| formula | symmetry | system | functional | remark | conduction band minimum below the vacuum level [eV] | lab value |
|---|---|---|---|---|---|---|
| rutile PbO2(001) surface | - | 6.8-Å-thick slab | DFT (r2SCAN) | - | 6.7 | - |
| NaH3O2 | No. 61 | two-dimensional structure, 2L | HISS | - | 0.8 | - |
| CsCaBr3(100) surface | No. 63 | 8.6-Å-thick slab | DFT-PBEsol | - | 2.3 | - |
| KNaNbOF5 | P4/nmm | (100) surface, 6.0 Å film | DFT-PBEsol | - | 3.1 | - |
| ordered Cs0.2Rb0.8Br(110) surface | No. 139 | 13.9-Å-thick slab | DFT (r2SCAN) | - | 1.1 | - |
| Ti2TeSe6 | No. 12 | two-dimensional structure, 3L | DFT (LDA) | - | 5.5 | - |
| GeTe | P3m1 | sheet, 1 layer | r2SCAN+rVV10 | doubtful | 3.5 | GeTe (R3m): electron affinity = 4.2 eV (2e+20 carriers per cm³, from Al-Al2O3-GeTe junction, tunnelling) |
| Te2As2Se | - | neutral Te-on-Se antisite in a sheet, 60-atom cell | DFT (LDA) | - | 4.2 | - |
| In2AlP3(110) surface | No. 36 | 4.0-Å-thick slab | r2SCAN+rVV10 | - | 3.4 | - |
| BeGeSb2 | I-42d | (110) surface, 10.3 Å film | hybrid DFT (HSE06) | - | 4.5 | - |
| CsRb2LaF6(010) surface | No. 12 | 14.0-Å-thick slab | DFT-PBEsol | - | 1.6 | - |
| SrCuO6I(11-20) surface | No. 149 | 10.3-Å-thick slab | r2SCAN+D4 | - | 5.7 | - |